Computed values

1. ordered ZnSe₀.₁₂₅Te₀.₈₇₅ [P3m1], -3% (10-10) biaxial strain: Stillinger-Weber (force field) (remark: without LO-TO splitting) highest phonon wavenumber at q = 0 (without LO–TO splitting) 311 cm^-1